Crystal, Symmetry, Method, Result
Al3Au4La2, #64, r²SCAN, energy of formation -0.72 eV/atom
AgGaGe2Sr, #119, r²SCAN, states at the Fermi level 0.18 per eV per atom